First-principles data

At the optB88-vdW//r2SCAN+rVV10 level, the reaction O-[C8H11O2Si]* + MoCl5 → O-MoCl4* + [C8H11O2Si]Cl at a full inhibitor layer of trimethoxy(phenyl)silane (bound by SiPh(OMe)3 + H* → SiC8H11O2* + CH4O; 1.8 per nm²) on amorphous Al$_{2}$O$_{3}$ with 7.2×10¹⁴ OH/cm² (lateral cell area: 1.11 nm²) (remark: not checked against measurements; a product has no bond to the surface, and might desorb; one patch of a glass that a learned potential made; the slab has a lower form) shows an energy of the adsorbed products relative to the separated reactants of -1.21 eV.
According to RPBE//r2SCAN+rVV10, the reaction C5H14NSi* → CH2* + C4H12NSi* at a full inhibitor layer of (dimethylamino)trimethylsilane (bound by SiMe3(NMe2) → SiC5H14N* + ½ H2; 2.0 per nm²) on clean copper (100) surface (lateral cell area: 1.01 nm²) (remark: r2SCAN+rVV10 missed its lab check on layers' densities and losses; the products may lie far above their lowest places) has an energy of reaction to the adsorbed products of 1.21 eV.
According to r2SCAN+rVV10, the reaction HfCl4 → HfCl3* + Cl* at a full inhibitor layer of 1,2,4-triazole (bound by triazole + OH* → C2H2N3* + H2O; 4.2 per nm²), less one molecule per cell, on amorphous HfO$_{2}$ with 6.7×10¹⁴ OH/cm² (lateral cell area: 1.19 nm²) (remark: not checked against measurements; one patch of a glass that a learned potential made) has an energy of the adsorbed products relative to the separated reactants of -1.54 eV.
According to optB88-vdW//r2SCAN+rVV10, the reaction MoO2Cl2 → MoO2Cl* + Cl* at a full inhibitor layer of butanethiol (bound by BuSH → C4H9S* + ½ H2; 6.1 per nm²) on clean tungsten (110) surface (lateral cell area: 1.48 nm²) (remark: not checked against measurements; the inhibitors move aside, over an unknown barrier) has an energy of the adsorbed products relative to the separated reactants of -0.45 eV.
At the r2SCAN+rVV10 level, the reaction MoO2Cl2 → MoO2Cl* + Cl* at a full inhibitor layer of butanethiol (bound by BuSH → C4H9S* + ½ H2; 5.0 per nm²) on Mo(110)-(2×1)-O (0.5 ML, threefold hollow sites) (lateral cell area: 1.82 nm²) (remark: not checked against measurements; the inhibitors move aside, over an unknown barrier) shows an energy of the adsorbed products relative to the separated reactants of -0.18 eV.
At the optB88-vdW//r2SCAN+rVV10 level, the reaction [C6H6N]* + Mo(MeCp)(CO)2(NO) → [C6H6N]Mo(MeCp)(CO)(NO)* + CO (Mo(MeCp)(CO)2(NO) = dicarbonyl(methylcyclopentadienyl)(nitrosyl)molybdenum) at a full inhibitor layer of aniline (bound by aniline → C6H6N* + ½ H2; 4.5 per nm²), less one molecule per cell, on clean TiN(100) (lateral cell area: 1.78 nm²) (remark: not checked against measurements) shows an energy of the adsorbed products relative to the separated reactants of 0.65 eV and a reaction energy from the separated reactants to the separated products of 0.81 eV.
According to r2SCAN+rVV10, the reaction [C6H6N]* + MoCl5 → Cl* + [C6H6N]MoCl4* at a full inhibitor layer of aniline (bound by aniline → C6H6N* + ½ H2; 4.0 per nm²) on 0.25 ML O(hcp)/Ru(0001) in the (2×2) phase (lateral cell area: 1.76 nm²) (remark: not checked against measurements) has an energy of the adsorbed products relative to the separated reactants of -1.32 eV.
According to HSE06-D3(BJ)//r2SCAN+rVV10, the reaction RuH(chd)(CO)2* + H2 → RuH2(CO)2(chd·H)* on Si(100)-(2×1), with one H on each dimer atom, carrying the product of Ru(chd)(CO)3 → Ru(chd)(CO)2* + CO (lateral cell area: 1.18 nm²) (remark: not checked against measurements; other bonds change too) has an energy of the adsorbed products relative to the separated reactants of 0.30 eV.
According to HSE06-D3(BJ)//r2SCAN+rVV10, the reaction O-H* + MoCl5 → O-MoCl4* + HCl at a full inhibitor layer of octylphosphonic acid (bound by OctPO3H2 + OH* → PC8H18O3* + H2O; 4.1 per nm²), less one molecule per cell, on amorphous SiO$_{2}$ with 4.1×10¹⁴ OH/cm² (lateral cell area: 1.45 nm²) (remark: not checked against measurements; one patch of a glass that a learned potential made; the reference layer relaxed to a lower form; the slab has a lower form) has an energy of the adsorbed products relative to the separated reactants of -0.98 eV.
According to HSE06-D3(BJ)//r2SCAN+rVV10, the reaction Ru(PhEt)(Et-chd·H)* + H2 → Ru(Et-chd·H)(H2)* + PhEt (with further changes of bonds) on β-Si3N4(0001) with 6.0 OH and 6.0 NH per nm², carrying the product of O-H* + Ru(PhEt)(Et-chd) → O-Ru(PhEt)(Et-chd·H)* (lateral cell area: 1.50 nm²) (remark: not checked against measurements; other bonds change too; the slab has a lower form) has a reaction energy from the separated reactants to the separated products of -0.25 eV.
According to rev-vdW-DF2//r2SCAN+rVV10, the reaction O-H* + Mo(MeCp)(CO)2(NO) → O-Mo(CO)2(NO)* + MeCpH (Mo(MeCp)(CO)2(NO) = dicarbonyl(methylcyclopentadienyl)(nitrosyl)molybdenum) on native oxide of molybdenum, modeled as amorphous MoO$_{3}$ with 4.1 OH per nm² (lateral cell area: 1.46 nm²) (remark: not checked against measurements; a structure isn't fully relaxed; one patch of a glass that a learned potential made) has a reaction energy from the separated reactants to the separated products of 0.08 eV and a ΔE$_{des}$ (gaseous product) of 0.87 eV.
According to r2SCAN+rVV10, the reaction [C5H7O2]* + CoCp(CO)2 → [C5H7O2]Co(C5H5)(CO)* + CO (CoCp(CO)2 = dicarbonyl(cyclopentadienyl)cobalt) at a full inhibitor layer of acetylacetone (enol) (bound by Hacac → C5H7O2* + ½ H2; 2.7 per nm²), less one molecule per cell, on bare Co(0001) (1.47 nm² cell) (remark: not checked against measurements) has an energy of the adsorbed products relative to the separated reactants of -1.53 eV and a reaction energy from the separated reactants to the separated products of 0.10 eV.
At the r2SCAN+rVV10 level, the reaction [C5H4N]* + MoCl5 → Cl* + [C5H4N]MoCl4* at a full inhibitor layer of pyridine (bound by pyridine → C5H4N* + ½ H2; 4.2 per nm²) on clean platinum (111) surface (lateral cell area: 1.67 nm²) (remark: not checked against measurements) shows an energy of the adsorbed products relative to the separated reactants of -0.90 eV.
At the HSE06-D3(BJ)//r2SCAN+rVV10 level, the reaction RuEt(CO)2* + H2 → RuH(CO)2* + C2H6 on Cu2O(100) with 5.6 bridging OH per nm² (a model of copper's native oxide), carrying the product of O-H* + RuCpEt(CO)2 → O-RuEt(CO)2* + CpH (lateral cell area: 1.43 nm²) (remark: not checked against measurements; the precursor's own reaction is doubtful) shows a reaction energy from the separated reactants to the separated products of 0.47 eV and a reaction energy from the separated reactants to the separated products, with the surface annealed of -0.57 eV.
According to optB88-vdW//r2SCAN+rVV10, the reaction Ru(cymene)(chd·H)* + H2 → RuH(cymene)* + chd·H2 on amorphous Ta2O5 with 4.7 OH per nm², carrying the product of O-H* + Ru(cymene)(chd) → O-Ru(cymene)(chd·H)* (1.27 nm² cell) (remark: not checked against measurements; one patch of a glass that a learned potential made; other bonds change too; the slab has a lower form) has an energy of the adsorbed products relative to the separated reactants of 0.35 eV, a reaction energy from the separated reactants to the separated products of 0.61 eV and a ΔE$_{des}$ (gaseous product) of 0.26 eV.
At the RPBE//r2SCAN+rVV10 level, the reaction HfCp2Cl2 → Hf(C5H5)Cl2* + C5H5* (with further changes of bonds; HfCp2Cl2 = dichlorobis(cyclopentadienyl)hafnium) on amorphous RuO$_{2}$ film on Ru(0001) bearing 3.8 OH/nm² (model of the native oxide on Ru) (lateral cell area: 1.57 nm²) (remark: not checked against measurements; its electronic state is in doubt; one patch of a glass that a learned potential made; other bonds change too) shows an energy of the adsorbed products relative to the separated reactants of 1.08 eV.